First-principles data

## monoclinic MnCoS3 (P21/m)
HISS results
calculated band gap: 0.00 eV